the product complex for the gas-phase ligand-exchange reaction SnH3(CH3) + AlH3 → SnH4 + AlH2(CH3) (S = 0) was studied in PW6B95-D3(BJ)//ωB97X-D3(BJ) (remark: not checked against measurements), where its enthalpy minus the summed enthalpies of the isolated reactants, all at 298 K equals -48.9 kJ/mol. Within r²SCAN-D4//ωB97X-D3(BJ), the gas-phase adduct of TiH2F2 with H2 preceding protonolysis to TiH3F and HF (S = 0) (remark: not checked against measurements) is found to have an enthalpy minus the summed enthalpies of the isolated reactants, all at 298 K of 1.4 kJ/mol. Within ωB97M-V//ωB97X-D3(BJ), the product complex of the gas-phase ligand exchange In(CH3)F2 + Al(CH3)3 → In(CH3)2F + Al(CH3)2F (singlet) (remark: not checked against measurements) is found to have an enthalpy minus the summed enthalpies of the isolated reactants, all at 298 K of -323.4 kJ/mol. Within PBE0-D3(BJ)//ωB97X-D3(BJ), a reaction intermediate of Pt(CH2CHCH2)2 + Si2H6 → PtH(CH2CHCH2) + CH2CHCH2SiH2SiH3 (ligand exchange, gas phase) (singlet state, reacting bonds present: old Pt–C and new Pt–H only) (remark: not checked against measurements) is found to have an enthalpy minus the summed enthalpies of the isolated reactants, all at 298 K of -25.6 kJ/mol.